DFT results

| formula | symmetry | system | theory | result | experiment |
|---|---|---|---|---|---|
| orthorhombic IrLaSr | Pnma, #62 | - | r²SCAN | volume per atom 28.9 Å³ per atom | - |
| orthorhombic Cu₂Y₂Si₃ | Cmcm, #63 | - | r²SCAN | volume per atom 17.1 Å³ per atom | - |
| Bi2Te4O11 | C2/c | gap: HSE06, wavelength: 589, thickness: 500 | r2SCAN with independent particles and HSE06's gap, at long wavelengths | static refractive index in the independent-particle approximation 2.16; independent-particle birefringence Δn in the long-wavelength limit 0.213 | Bi2Te4O11 (chekhovichite, P21): refractive index 2.65 (at 589 nm, greatest principal value) |
| monoclinic NbEuBa₂O₆ | C2/m, #12 | - | r²SCAN | formation energy from the elements -3.19 eV/atom | - |